When H at the Σ27 (115)[1-10] symmetric tilt grain boundary in fcc Cu (most stable site, one solute atom per 1.00 nm²) is calculated with r²SCAN, the shortest H-Cu distance from the solute is 1.84 Å, the Bader charge of the H solute is -0.29 e and the Voronoi volume of the H solute is 6.5 Å³.